According to DFT (r2SCAN), a neutral Ge vacancy in HfCuGeSi (space group P4/nmm) (32-atom cell, from the pure elements) has a defect formation energy of 1.4 eV.

At the DFT (LDA) level, the (110) surface of MgScGa (space group F-43m) (9.0 Å film) shows an ionization potential of 4.0 eV.

According to hybrid DFT (HSE06), MgAs2P2 (space group P21/c) has a mass per unit volume of 3.649 g/cc, an average nearest-neighbour interatomic distance of 2.352 Å, a lattice parameter along the a axis of 5.290 Å, a b lattice parameter of 5.274 Å, a unit-cell parameter c of 7.781 Å and a conventional unit cell angle β of 98.19 degrees.

At the DFT (r2SCAN) level, the point defect Zn_Ga in ordered In0.75Ga0.25P0.5Sb0.5 (space group No. 160) (1-in-4 replacement) shows a lattice parameter along the a axis of 4.301 Å, a unit-cell parameter c of 42.78 Å, a mean dopant–neighbour distance over the 4 closest atoms of 2.546 Å and a relative change in mean atomic volume of -0.622 %.

According to DFT-PBEsol, the point defect Ga_Au in CrPt6Au (space group No. 123) (1-in-4 replacement) has a substitution energy of -1.8 eV.

At the PET-OMAD-S (machine-learned potential) level, the point defect Ga_In in YScInAl (space group No. 99) (1-in-8 replacement) shows a substitution energy of -0.2 eV.

At the DFT-PBEsol level, Mg substituting for Zn (site 1 of 3) in CdZn3Se4 (space group Cm) (1 in 12) shows a substitution energy of -1.0 eV.

According to rVV10, ordered HfSe1.75Te0.25 (space group No. 156) has a near-Fermi-level density of states (DOS, window half-width ≈ 0.4 eV) of 0.208 states/eV per atom.

At the DFT (r2SCAN) level, the point defect O_N in Zr4PN2 (space group No. 63) (1-in-8 replacement) shows a substitution energy of -1.4 eV.

According to DFT (r2SCAN), the point defect Na_Ca (8-fold site) in Ca2Ir2GaSi (space group No. 99) (1-in-8 replacement) has a substitution energy of 0.9 eV.

According to r2SCAN+D4, the point defect As_Te (site 1 of 4) in Cd7Se3Te4 (space group No. 160) (1-in-12 replacement) has a substitution energy of 1.5 eV.

At the PET-OMAD-S (machine-learned potential) level, TaVMo (space group Imma) shows a formation enthalpy of -0.1 eV per atom.